Computed values

Within SCAN, NbMo2CrN4 (space group P2/m) (+2.25% uniaxial strain along [100]) is found to have a magnetic moment of 0.00 μB/atom.